Calculated properties

Formula & Space group & System & Functional & Remark & Result \\
\hline
indium phosphide & F-43m, #216 & S_P at the In core of the perfect 60° dislocation, Burgers vector 1/2⟨110⟩, line along ⟨110⟩, glide plane (111), core structure: glide set, with a 5/7 ring and a single period, one defect per 16.7 Å of line & dielectric-dependent r2SCAN hybrid on r2SCAN geometries & the same calculation in r2SCAN missed its lab check in Si; includes the potential of a charged line, which depends on the cell & binding energy to the dislocation in charge state +1 (positive = attractive) 0.19 eV \\
silicon carbide & P6_3mc, #186 & B in an interstitial site at the Si core of the sessile vacancy-type Frank partial, 4H polytype, Burgers vector 1/4[0001], line along ⟨11-20⟩, fault plane (0001), lowest core structure found, one defect per 12.3 Å of line & HSE06 on r2SCAN geometries & the same calculation in r2SCAN missed its lab check in Si; the clean core has a lower form, which was corrected for & binding energy to the dislocation in charge state +1 (positive = attractive) 3.89 eV; binding energy to the dislocation in charge state +2 (positive = attractive) 3.10 eV \\
silicon & Fd-3m, #227 & gold replacing silicon at the Shockley partial of 90° character, Burgers vector 1/6⟨112⟩, line along ⟨110⟩, glide plane (111), core structure: glide set, with the single-period reconstruction, one defect per 15.4 Å of line & HSE06 on r2SCAN geometries & the same calculation in r2SCAN missed its lab check; may be wrong, to judge by measurements & binding energy to the dislocation in charge state 0 (positive = attractive) 1.60 eV \\
GaAs & F-43m & Ge on As's site at the Ga core of the 30° Shockley partial, Burgers vector 1/6⟨112⟩, line along ⟨110⟩, glide plane (111), core structure: glide set, with its core atoms paired along the line, one defect per 16.0 Å of line & HSE06 on r2SCAN geometries & the same calculation in r2SCAN missed its lab check in Si; includes the potential of a charged line, which depends on the cell & binding energy to the dislocation in charge state -1 (positive = attractive) 0.07 eV \\
carbon & Fd-3m, #227 & Ge substituting for C at the interstitial-type Frank partial, Burgers vector 1/3⟨111⟩, line along ⟨110⟩, fault plane (111), core structure: 5/7 ring, with every atom fourfold, one defect per 10.1 Å of line & DFT (r2SCAN) & this method missed its lab check in Si & binding energy to the dislocation in charge state 0 (positive = attractive) 3.98 eV \\